First-principles data

Within PET-MAD-S 1.6 (machine-learned potential), trigonal BiSbTe (space group #156) (uniaxially strained by +1.5% along [1-100]) is found to have a ΔE vs. the undeformed cell of 0.585 meV per atom and an applied uniaxial stress (σ > 0 for tension) of 0.402 GPa.

trigonal ScCuS<sub>2</sub> (scandium copper sulfide) (space group #156) (uniaxially strained by -2.4% along [0001]) was studied in PBEsol, where its ΔE vs. the undeformed cell equals 4.392 meV per atom and its applied uniaxial stress (σ > 0 for tension) equals -3.239 GPa.

tetragonal zirconium silicon telluride (space group #129) (uniaxially strained by -3% along [110]) was studied in PBE+D3(BJ) (remark: doubtful), where its ΔE vs. the undeformed cell equals 12.68 meV per atom.

Within PET-OMAD-S (machine-learned potential), an atomically thin sheet of ordered W<sub>0.5</sub>Mo<sub>0.5</sub>O<sub>3</sub> (isotropic in-plane strain of -2.4%) is found to have a ΔE vs. the undeformed cell of 18.48 meV per atom and an average in-plane stress σ<sub>2D</sub> (+ tensile, − compressive) of -7.070 N/m.

orthorhombic ordered W<sub>0.75</sub>Mo<sub>0.25</sub>C (space group #44) (uniaxially strained by +0.75% along [100]) was studied in MACE-MPA-0 (machine-learned potential), where its ΔE vs. the undeformed cell equals 1.075 meV per atom and its applied uniaxial stress (σ > 0 for tension) equals 4.446 GPa.

Within PET-OMAD-S+D3(BJ) (machine-learned potential), monoclinic SnPtS<sub>4</sub> (tin platinum sulfide) (space group #10) (ε<sub>biax</sub> = +2% in the (001) plane, all other strains zero) is found to have a ΔE vs. the undeformed cell of 6.540 meV per atom and an average of the two in-plane principal stresses (tension taken as positive) of 2.661 GPa.

Within PBEsol, hexagonal LuGaO<sub>3</sub> (lutetium gallium oxide) (space group #194) (uniaxially strained by -1.2% along [1-100]) is found to have a ΔE vs. the undeformed cell of 1.038 meV per atom and an applied uniaxial stress (σ > 0 for tension) of -2.229 GPa.

Within PET-OMat-S (machine-learned potential), C15 Al<sub>2</sub>Sc (+3% (001) biaxial strain) is found to have a ΔE vs. the undeformed cell of 19.51 meV per atom and an average of the two in-plane principal stresses (tension taken as positive) of 5.381 GPa.